Relaxed structures from a DFT study of F on O's site next to Mg on Ti's site in SrTiO3 (I4/mcm); on the O site with 2 Ti at 1.96 Å and 4 Sr at 2.76 Å

They can include metastable forms, forms that only their symmetry keeps from distorting, and reference structures, such as a clean host or a free molecule. Many lattices were held, and may come from another functional. Learned potentials proposed many of the starting structures, and made any amorphous part.

A supercell with the defect (1 F, 1 Mg, 77 O, 26 Sr and 25 Ti atoms, charge -1), relaxed in r2SCAN:
130
Lattice="11.0356 -5.5178 0 8.2767 8.2767 3.913 -2.7588 2.759 11.7386" pbc="T T T"
Sr 11.049 -2.75 1.937
O 8.113 -2.683 1.917
Sr 2.785 0.013 1.937
O 5.653 -0.039 1.917
Sr 8.284 -0.003 1.94
O 11.166 -0.038 1.912
O 2.649 2.803 1.925
Sr 5.51 2.771 1.947
O 9.695 -4.145 3.676
O 4.114 -1.364 3.797
O 9.639 -1.37 3.791
O 4.156 1.383 3.754
O 9.676 1.382 3.761
O 15.186 1.383 3.766
O 4.101 4.133 3.808
O 9.639 4.135 3.8
O 15.141 4.162 3.803
O 9.72 6.869 3.762
Ti 8.279 -2.755 3.913
Ti 5.521 0.008 3.917
Ti 11.033 0.006 3.912
O 1.389 1.321 3.901
O 6.928 1.334 3.937
O 12.441 1.337 3.926
Ti 2.781 2.786 3.906
Ti 8.273 2.768 3.907
Ti 13.779 2.781 3.915
Ti 5.547 5.57 3.922
Ti 10.999 5.561 3.928
O 6.87 -1.418 4.017
O 12.381 -1.425 3.988
O 6.866 4.08 3.979
O 12.398 4.081 3.988
O 6.89 6.823 3.996
O 8.447 -2.831 5.794
O 5.378 0.049 5.824
O 10.918 0.03 5.821
O 2.878 2.706 5.831
O 8.403 2.724 5.827
O 13.924 2.715 5.828
Sr 16.544 2.762 5.848
O 5.367 5.5 5.844
O 10.922 5.526 5.839
F 8.461 8.211 5.82
Sr 11.044 -2.725 5.881
Sr 2.779 0.018 5.871
Sr 8.281 0.008 5.858
Sr 13.793 0.013 5.852
Sr 5.517 2.775 5.864
Sr 11.036 2.769 5.861
Sr 8.275 5.515 5.851
Sr 13.791 5.522 5.857
O 6.925 -1.35 7.612
O 1.356 1.397 7.708
O 6.877 1.404 7.716
O 12.397 1.403 7.703
O 1.413 4.166 7.665
O 6.93 4.159 7.682
O 12.447 4.158 7.683
O 6.892 6.921 7.651
Ti 8.259 -2.758 7.845
O 9.697 -1.403 7.83
Ti 5.528 0.001 7.83
Ti 11.036 0.002 7.829
Ti 2.759 2.767 7.832
Ti 8.278 2.763 7.826
Ti 13.789 2.763 7.824
O 9.689 4.105 7.848
O 15.208 4.1 7.836
Ti 5.521 5.528 7.818
Ti 11.037 5.526 7.828
O 15.158 1.347 7.895
O 4.116 1.353 7.91
O 9.636 1.35 7.894
O 4.169 4.103 7.877
O 9.618 6.868 7.878
Ti 8.268 8.294 7.933
O 8.124 -2.709 9.671
O 5.66 -0.051 9.732
O 11.174 -0.022 9.733
O 2.607 2.79 9.738
O 8.166 2.79 9.739
O 13.684 2.779 9.733
O 5.666 5.513 9.737
O 11.158 5.487 9.734
O 8.122 8.312 9.743
Sr 2.782 0.009 9.793
Sr 8.288 -0.02 9.798
Sr -0.025 2.776 9.802
Sr 5.53 2.758 9.782
Sr 11.039 2.756 9.782
Sr 2.756 5.519 9.789
Sr 8.283 5.502 9.793
Sr 13.792 5.518 9.78
Sr 5.479 8.288 9.794
O 4.157 1.424 11.558
O 9.693 1.424 11.587
O 4.133 4.165 11.613
O 9.641 4.17 11.628
O 15.158 4.16 11.597
O 4.177 6.924 11.598
O 9.687 6.926 11.563
Mg 8.273 -2.758 11.654
O 9.679 -1.318 11.65
Ti 11.007 -0.045 11.743
Ti 2.788 2.74 11.734
Ti 13.778 2.748 11.745
Ti 8.289 2.753 11.74
Ti 5.522 5.524 11.738
Ti 11.031 5.529 11.741
Ti 5.563 -0.041 11.758
O 1.42 1.344 11.776
O 6.923 1.375 11.757
O 12.461 1.375 11.76
O 1.381 4.128 11.816
O 6.89 4.127 11.801
O 12.402 4.126 11.8
O 6.937 6.875 11.777
O 12.446 6.875 11.755
Ti 8.28 8.288 11.797
O 6.89 9.623 11.828
O 6.839 -1.362 11.875
O 10.92 5.549 13.646
O 13.924 2.733 13.657
Sr 11.049 2.759 13.688
O 5.398 5.536 13.653
Sr 8.275 5.519 13.701
Sr 13.799 5.519 13.706
O 8.44 8.221 13.659
Sr 5.506 8.304 13.71
